Task: estimate the LAK with a full core hole on r²SCAN geometries result for an O atom (neighbours Zn at 1.86 Å (which has 4 O), Zn at 1.91 Å (4 O), In at 2.11 Å (5 O)) in low-density a-InGaZnO4 (ρ = 5.24 g/cm³) (defect-free, quenched sample 3, 1 eV broadening, energy scale calibrated to ZnO's measured peak) (remark: not checked against measurements; a learned potential made the glass).
Answer: oxygen K-edge photoabsorption cross section at peak 1 of 3 0.87 Mb, peak absorption cross section at the oxygen K edge (2nd peak out of 3) 0.92 Mb and peak absorption cross section σ_peak at the oxygen K edge (3rd peak out of 3) 0.48 Mb

Task: estimate the G0W0@r²SCAN + r²SCAN relaxation energies result for copper at an interstitial site in ordered Hf0.5Zr0.5O2 (space group #65) (remark: a lower state may be missing; less sure for a partly filled d or f shell; the host's gap may be too narrow; not converged with the cell's size; not checked against measurements).
Answer: (2+/+) double donor level above the valence band 2.48 eV

Task: estimate the DFT (PBEsol) result for monoclinic Hf0.5Zr0.5O2 (P21/c) with uncompensated O vacancies on 1.56% of O sites (clamped to the polar phase's (001) plane at 0% biaxial strain, in its own lowest orientation, one quasi-random Hf16Zr16O63 cell) (remark: not checked against measurements).
Answer: mean static dielectric constant at fixed strain 19.4, clamped out-of-plane static dielectric constant with the long axis normal to the film and the 2-fold axis in-plane 16.0, average high-frequency dielectric constant ε∞ 5.36, minimum principal static dielectric constant (clamped, constant strain) 15.7, intermediate principal static dielectric constant at constant strain 20.7 and largest principal static εr at constant strain 21.9

Task: estimate the RPBE//rev-vdW-DF2 result for CCCHCHCC* dissociation into CCHCHCC* and C* on the Al/Ni-terminated NiAl(110) surface (remark: not checked against measurements).
Answer: ΔE of reaction with adsorbates at infinite separation 0.55 eV

Q: What does CCSD(T)//ωB97X-D3(BJ) give for gaseous AlF2Cl (name: chlorodifluoroaluminium)?
A: The vertical IE is 12.87 eV and the adiabatic IP is 12.23 eV.

Task: estimate the ωB97X-D3(BJ) result for gaseous CuCp(CO) (name: carbonyl(cyclopentadienyl)copper).
Answer: Cu partial atomic charge (Hirshfeld) 0.39 e, Hirshfeld fragment charge of Cp -0.36 e and CO ligand charge (Hirshfeld) -0.03 e

Task: estimate the ωB97M-V/C-PCM//B3LYP-D4 result for the aqueous cleavage of the Ge-Ge bond of Ge(SiH3)2(OH)-GeH3 (a cluster model of SiGe) by OH⁻ (3 further explicit waters, etchant at 1 mol/L, associative path) (remark: this method missed its lab check).
Answer: Gibbs free energy change from the separated reactants to the product complex at 25 °C 20.8 kJ/mol

Q: What does HSE06-D3(BJ)//r²SCAN+rVV10 give for the reaction MoCl5 → MoCl4* + Cl* at a full inhibitor layer of (dimethylamino)trimethylsilane (bound by SiMe3(NMe2) + H* → SiC3H9* + C2H7N; 3.0 per nm²) on m-ZrO2(-111) hydroxylated with 4.5 bridging OH nm⁻² (1.33 nm² cell) (remark: not checked against measurements; in the adsorbed product the ligand only bridges to the surface)?
A: The reaction energy from the separated reactants to the adsorbed products is -0.69 eV.

Q: What does transition-state theory on optB88-vdW//r²SCAN+rVV10 give for the reaction Hf(OiPr)4 → Hf(OiPr)3* + OiPr* (Hf(OiPr)4 = tetraisopropoxohafnium) on clean Ru(0001) (1.57 nm² cell, gas at 10 Pa) (remark: r2SCAN+rVV10 missed its lab check on sticking probabilities; the product can fall back, so it assumes a further step that takes 1 s; the saddle may be that of another motion)?
A: The log10 of net reaction events per site per second at 150 °C, disregarding competing reactions is 0.1, the log10 of net reaction events per site per second at 250 °C, disregarding competing reactions is 0.4, the log10 of net reaction events per site per second at 350 °C, disregarding competing reactions is 0.5 and the log10 of net reaction events per site per second at 450 °C, disregarding competing reactions is 0.6.

Task: estimate the optB86b-vdW result for a 4-layer stack of MoS2 in AbA BcB CaC BcB stacking (sites lettered from the bottom, anions in capitals) (remark: not checked against measurements).
Answer: difference in mean electrostatic potential at the atomic sites (layer 2 minus layer 1, counted from the bottom) -50.2 mV, difference in mean electrostatic potential at the atomic sites (layer 3 minus layer 2, counted from the bottom) -57.8 mV and difference in mean electrostatic potential at the atomic sites (layer 4 minus layer 3, counted from the bottom) 48.6 mV

Q: What does HSE06 ΔSCF on r²SCAN+rVV10 geometries give for a C atom (in C4F6; bonded to 2 C and F; one of 2 alike) of reacted hexafluorobutadiene (inserted into a surface Ge-Si bond) on Si0.5Ge0.5(100)-(2×1):H with one H per dimer atom (coverage 0.82 per nm²) (remark: not checked against measurements; one random arrangement of the alloy; other products may be lower; less sure, as electrons probably drifted into a level that the hole pulls down)?
A: The core-level C 1s binding-energy shift (relative to C bonded to 2 C and F in gaseous C4F6) is -2.36 eV.

Task: estimate the r²SCAN+rVV10 result for the etch step (*Si)3CH + HF(g) → (*Si)2CH2 + *SiF (HF breaking the C-Si back bond) on hydrogen-terminated 4H-SiC(000-1) with one C-H bond per top-layer C atom (0.98 nm² cell) (remark: not checked against measurements; on the hexagonally stacked one of this polytype's two terraces).
Answer: adsorption energy E_ads before reaction (negative = exothermic) -0.21 eV

Task: estimate the PBEsol + Boltzmann transport with a constant mean free path result for ScOsB2 (scandium osmium boride) (space group #62) (r2SCAN structure, axes b < a < c) (remark: not checked against measurements).
Answer: orbital MR (B ⊥ I, Bλ = 100 T nm, three-axis average) 1.9 %, orbital MR (B ⊥ I, Bλ = 1000 T nm, three-axis average) 52 %, three-axis-averaged longitudinal orbital magnetoresistance at Bλ = 100 T·nm 1.1 % and three-axis-averaged longitudinal orbital magnetoresistance at Bλ = 1000 T·nm 19 %

Q: What does optB86b-vdW on r²SCAN geometries give for molybdenum replacing aluminum in TiAl3 (titanium trialuminide) (space group #139) (the lowest of the inequivalent sites, rich limits set by the pure elements or spontaneous vacancies, ignoring other compounds) (remark: not checked against measurements)?
A: The defect formation energy of dissolved Mo, Ti-rich chemical potentials, bulk Mo reference is 0.42 eV and the defect formation energy of dissolved Mo, Al-rich chemical potentials, bulk Mo reference is 0.95 eV.

Q: What does optB88-vdW//rev-vdW-DF2 give for Al(CH3)I on the (110) surface of molybdenum (remark: the same calculation in rev-vdW-DF2 missed its lab check; an adsorbate has partly split; a pose with a barely broken bond is lower; some starts fell apart, so it may be short-lived)?
A: The ΔE_form (ref. Al(s), CH4(g), HI(g), H2(g)) is -3.07 eV.

Task: estimate the HSE06 hybrid DFT result for a-Ga2O3 with interstitial O (mean over sites) (remark: a learned potential made the glass; not checked against measurements, and a related check on crystals missed; the RPA puts such levels lower in energy).
Answer: (0/2-) transition level below the conduction band 1.65 eV

Task: estimate the transition-state theory on HSE06-D3(BJ)//r²SCAN+rVV10 result for the reaction [C5H7O2]* + Mo(C6H6)2 → [C5H7O2]Mo(C6H6)* + C6H6 at a full inhibitor layer of acetylacetone (enol) (bound by Hacac + NH2* → C5H7O2* + NH3; 3.4 per nm²), less one molecule per cell, on NH2/NH-terminated amorphous Si3N4 (4.3 NH2/nm², 4.3 NH/nm²) (1.16 nm² cell, gas at 10 Pa) (remark: not checked against measurements; a structure isn't fully relaxed; from a constrained structure, not a true saddle; its edge-sharing tetrahedra may be unusually reactive; one patch of a glass that a learned potential made; the slab has a lower form; with estimated vibrations).
Answer: log10 of the reactive uptake coefficient at 250 °C -14.1

Task: estimate the RPBE//rev-vdW-DF2 result for VAl10 (space group Fd-3m).
Answer: formation enthalpy -0.09 eV per atom

Q: What does r²SCAN+rVV10 give for the reaction O-Sn(NMe2)3* + NH3 → O-Sn(NH2)(NMe2)2* + HNMe2 (co-reactant's ligand exchange; following O-H* + Sn(NMe2)4 → O-Sn(NMe2)3* + HNMe2; the grafted Sn is bonded to one O of the surface) on α-cristobalite SiO2(101) with single silanols (one OH per surface Si) at 4.9 per nm² (1.63 nm² cell)?
A: The ZPE correction to the activation barrier, relative to the adsorbed state is -0.05 eV, the difference in zero-point energy between the transition state and the separated reactants is 0.05 eV, the ZPE correction to the adsorption energy of the unreacted adsorbed state is 0.10 eV and the ZPE correction to the reaction energy, separated reactants → separated products is 0.05 eV.

Q: What does rev-vdW-DF2 give for a 4-layer stack of BN in Ab Bc Ab Bc stacking (sites lettered from the bottom, anions in capitals, in an applied vertical field D/ε0, positive upward, atoms held fixed) (remark: not checked against measurements)?
A: The calculated E_gap under a -0.4 V/nm applied field is 4.236 eV, the calculated E_gap under a 0 V/nm applied field is 4.314 eV, the calculated E_gap under a 0.4 V/nm applied field is 4.325 eV and the calculated E_gap under a 1 V/nm applied field is 4.229 eV.

Task: estimate the harmonic transition-state theory on rev-vdW-DF2 result for the reaction Al(CH3)Cl2* → AlCl2* + CH3* on Al-terminated θ-CuAl2(001) (remark: this method missed its lab check on barriers).
Answer: log10 of the forward rate constant in s⁻¹ at 200 °C 4.9, log10 of the forward rate constant in s⁻¹ at 300 °C 6.1, log10 of the forward rate constant in s⁻¹ at 400 °C 7.1, 300 °C reverse rate constant per site at unit coverages, log10(k/s⁻¹) 7.6 and log10 of the reactive sticking probability at 300 °C 0.0

Q: What does PBEsol on HSE06 geometries give for sodium replacing indium in bixbyite diindium trioxide (space group #206) (charge -1, spin 1/2, on the In site with 6 O at a mean 2.18 Å, about C1 symmetry, nucleus: In with 6 O at 2.12 to 2.22 Å, 2.16 Å from the atom with the most spin) (remark: this charge is never the stable one)?
A: The ¹¹⁵In nuclear quadrupole coupling constant is -96.0 MHz and the Voronoi spin population of the atom is -0.006 electrons.

Q: What does rev-vdW-DF2 give for antiparallel bilayer PtSe2 sliding from AbC AcB to AbC BaC stacking (at -4% biaxial strain, sites lettered from the bottom, anions in capitals) (remark: the same calculation in r2SCAN+rVV10 missed its lab check; sensitive to the choice of valence shells)?
A: The shear domain wall width (Frenkel-Kontorova model) is 2.86 nm.

Q: What does r²SCAN+rVV10 give for rutile TiO2 (stress-free, space group P42/mnm) (remark: not checked against measurements)?
A: The fraction of O character at the top of the valence band is 0.97 and the Ti contribution to the conduction band minimum is 0.96.

Q: What does rev-vdW-DF2 give for AlH3I(a) → AlH2I(a) + H(a) on Al3Sc(111)-Al/Sc (remark: the saddle has no imaginary mode on a rigid slab)?
A: The d(Al–H) at the transition state for the bond being cleaved is 2.23 Å, the q_ads(TS), net Bader charge is -1.98 e and the zero-point energy correction to the forward activation energy is -0.01 eV.

Task: estimate the ωB97M-V//PBE0-D3(BJ) result for the gas-phase reaction GaCl2(OH) → GaCl2 + OH (remark: not checked against measurements).
Answer: bond-breaking enthalpy at 298 K 410.5 kJ/mol, ΔrG (298 K, 1 bar) 365 kJ/mol, ΔrG (500 K, 1 bar) 335 kJ/mol and ΔrG (700 K, 1 bar) 305 kJ/mol

Task: estimate the r²SCAN with semicore states result for a Zn atom (bonded to 4 O at 1.93 to 2.01 Å) in amorphous ternary oxide containing gallium and zinc in a mole ratio of 1 to 1 (defect-free, quenched sample 2) (remark: such values missed their lab check; a learned potential made the glass).
Answer: zinc-67 quadrupolar coupling C_Q -13.9 MHz

Task: estimate the r²SCAN+rVV10 on rescaled r²SCAN geometries result for one N atom captured by the Si monovacancy in NiSi (nickel monosilicide) (space group #62) (N next to 2 Si and 2 Ni, one Ni atom moved from its own site to a site of Si, including the vacancy's formation, N taken from NH3 with release of H2, removed Si referred to the pure element) (remark: not checked against measurements).
Answer: solution energy E_sol excluding zero-point energy 3.85 eV and dissolution energy with r2SCAN zero-point correction 3.45 eV

Task: estimate the RPBE result for 6-atom Cu cluster on the Al(111) surface (unreacted with the surface) (remark: the same calculation in r2SCAN+rVV10 missed its lab check).
Answer: energy of the heaped or upright form less the flat-lying form 0.61 eV

Q: What does rev-vdW-DF2 give for an ordered monolayer of the carboxylic acid C12H22O2 (R-COOH → RCOO* + H*, R = undec-10-enyl, H* on a surface anion) on clean alpha-Al2O3 (0001) (3.41 molecules per nm², 2 per cell)?
A: The gauche defect count of the molecular tails is 0 per cell, the average number of bonds anchoring the adsorbate to the surface is 1.5 per molecule and the average O(molecule)–Al(surface) bond distance is 1.84 Å.

Task: estimate the r²SCAN on r²SCAN+rVV10 geometries result for the reaction Si-Si + HCl → Si-Cl + H-Si of one molecule with one Si-Si bond in a-SiC:H with 42 at.% H (modeled as Si40C44H60) (at one 2.28 Å bond picked for a low transition state, with the attacked Si bonded to 2 C and 2 Si, and the leaving Si to 3 C and 1 Si at angles of 103°, 112° and 117° to the bond) (remark: not checked against measurements; the glass is a bond-switching model).
Answer: pre-reactive complex energy relative to the separated reactants (free molecule and empty glass) 0.46 eV

Task: estimate the PBE0-D3(BJ)//ωB97X-D3(BJ) result for electron-impact ion-pair formation from gas-phase HSCH2CH2SH yielding rearranged CH2CH2SH⁺ and the SH⁻ anion (parent molecule: 1,2-ethanedithiol) (remark: not checked against measurements).
Answer: thermodynamic threshold (T = 0 K) 7.57 eV